LAK on r2SCAN geometries predicts that an O atom (neighbours Ga at 1.87 Å (which has 5 O), In at 2.22 Å (6 O), In at 2.24 Å (5 O), In at 2.28 Å (5 O); 2.54 Å from the defect) at interstitial H (charge -1; as H on metal; nearest metals In at 1.8 Å, Ga at 2.4 Å, Ga at 2.9 Å, In at 2.9 Å and Zn at 3.0 Å) in amorphous In-Ga-Zn oxide (In:Ga:Zn = 3:2:1) (remark: such values missed their lab check; a learned potential made the glass; usually not the lowest form at this charge) has a quadrupole coupling C_Q of ¹⁷O of 1.42 MHz and a field-gradient asymmetry η of 0.72.

HSE06 on r2SCAN geometries predicts that an O atom (bonded to 4 Ga; 2.53 Å from the defect) at an O vacancy holding one H (charge -1; as H on metal; the missing O was bonded to 1 In, 2 Ga and 1 Zn; nearest metals In at 1.6 Å, Ga at 2.0 Å, Ga at 2.1 Å, Zn at 2.7 Å and Ga at 3.5 Å) in amorphous In-Ga-Zn oxide (In:Ga:Zn = 2:3:1) (remark: such values missed their lab check; a learned potential made the glass; it may ionize in a larger cell; metals trap two of the electrons, and in HSE06 such forms are almost never as stable as charge +1) has a quadrupole coupling C_Q of ¹⁷O of 3.93 MHz.